DFT results

[r2SCAN] MgGeNb2O8 [Cm], Mo substituting for Nb (site 2 of 2), 1 in 8: total spin moment ms of the cell = 1 Bohr magnetons
[r2SCAN+rVV10] platinum tin phosphide (Pt5SnP) [P4/mmm, #123], Pd_Pt defect (11-fold site), 1 of 20 replaced: substitution energy E_sub = -0.28 eV
[HSE12] MgSiPAs, slab model of the (010) surface, thickness ≈ 8 Å, indexed as {110} in the underlying tetragonal cell, Sb substituted for the outermost As: electron affinity (EA) = 4.02 eV
[HSE06+D3(BJ)] NbMn2S6 [C2/m] (remark: doubtful: the cells may be in different spin or electronic states, so their differences needn't come from the stated change): mean density of states in a window of roughly ±0.2 eV centred on EF = 0.201 states/eV per atom, spin polarization near EF = 52.25 %
[HSE06] niobium tungsten iridium oxide (NbWIrO9) [P3, #143], W_i^{0} defect, 36-site supercell, all Δμ = 0 relative to the elemental phases (remark: doubtful: it includes the strain energy of another functional's geometry): formation energy = -9.41 eV
[GAM] Fe4Ni3Pt3Cu2 intermetallic [I4/mmm, #139]: mean density of states in a window of roughly ±0.4 eV centred on EF = 0.732 states/eV per atom, spin polarization near EF = -55.05 %, largest atomic spin magnetic moment = 2.970 Bohr magnetons
[PBEsol] Ti3RuZn2 intermetallic, slab model of the (101) surface, around 9 Å thick, {310} surface in the parent cubic setting, substitutional Zr on the outermost Ti sites: mean nearest-neighbor separation = 2.625 Å, vertical distance between the top and bottom atoms = 8.055 Å, distance from a substituted site to the nearest host atom in the film = 2.588 Å
[HSE06] corundum-type V2O3 [R-3c], Sb substituting for V, 1 in 16 (remark: doubtful: it includes the strain energy of another functional's geometry): substitution energy E_sub = 6.11 eV
[r2SCAN] scandium zinc sulfide (Sc4ZnS2) [Cmcm, #63], V_Sc^{0} defect (next to 2 S and 2 Zn), 28 atoms per supercell: mean density of states in a window of roughly ±0.4 eV centred on EF = 0.637 states/eV per atom
[HSE06] ordered Cs0.2Rb0.8I [Immm, #71], (001)-oriented surface, 13.0 Å thick film: E_surf = 0.16 J/m²
[r2SCAN+rVV10] Sc2MoGa5 intermetallic [I4mm, #107]: mean density of states in a window of roughly ±0.4 eV centred on EF = 0.398 states/eV per atom
[HSE06] Au7Al3 intermetallic [P6_3mc, #186], In_Al defect, 1 of 12 replaced: substitution energy E_sub = 0.44 eV
[optB88-vdW] Cu11Ga3 intermetallic [Pm, #6], V_Ga^{0} defect (site 2 of 2), 28 atoms per supercell: mean density of states in a window of roughly ±0.4 eV centred on EF = 0.292 states/eV per atom
[HSE06] stannite CZTS, Ta_Cu defect, 1 of 8 replaced: theoretical widest band gap in the vicinity of the Fermi level = 0.434 eV, theoretical electronic gap between occupied and empty levels = 0.000 eV
[HSE06] Ti3AgAl4 intermetallic [P2/m, #10], V_Ag^{0} defect, 32 atoms per supercell: mean density of states in a window of roughly ±0.4 eV centred on EF = 0.538 states/eV per atom
[HSE06] Sc4SnC2Se [P-6m2], (11-20) surface, 3.4 Å film (remark: doubtful): theoretical minimum direct energy gap = 0.827 eV
[r2SCAN+rVV10] Y2MnGa3 intermetallic [P6_3/mmc, #194], (10-10)-oriented surface, 9.5 Å thick film: workfunction = 3.13 eV
[r2SCAN+SOC] La3Ag3Zn8 intermetallic [C2/m, #12], V_La^{0} defect (site 2 of 2), 28-site supercell, all Δμ = 0 relative to the elemental phases (remark: doubtful: it includes the strain energy of another functional's geometry): formation energy = 3.22 eV
[HSE06] titanium rhodium phosphide (TiRhP) [P-62m, #189], (10-10)-oriented surface, 10.8 Å thick film (remark: doubtful: it includes the strain energy of another functional's geometry): E_surf = 2.49 J/m²
[optPBE-vdW] Ni4Co4Pt5Fe3Pd4 [I4mm, #107]: magnetization M = 0.98 Bohr magnetons per atom
[HSE06] Ru2Co3 [P3m1]: mean density of states in a window of roughly ±0.4 eV centred on EF = 0.398 states/eV per atom, spin polarization near EF = -8.67 %, largest atomic spin magnetic moment = 2.265 Bohr magnetons
[r2SCAN+rVV10] TiMoSeTe3 [P-1], neutral Se vacancy, 24-atom cell, from the pure elements: formation energy = 2.47 eV
[PBEsol] WPd12 intermetallic [Im-3, #204], V_Pd^{0} defect, 26-atom supercell, W-rich conditions: formation energy = 1.57 eV
[PBEsol] Fe2Pd3Ni intermetallic [C2/m, #12], (100)-oriented surface, 7.9 Å thick film: mean nearest-neighbor separation = 2.496 Å, vertical distance between the film's topmost and bottommost nuclei = 6.484 Å, shortest interatomic contact = 2.457 Å